Computed values

- Y3PdIn2 (P-3m1): PET-OMAD-S (machine-learned potential) V/N 24.0 Å³ per atom
- Hg2Ag3 (C2/m): BEEF-vdW V/N 20.9 Å³ per atom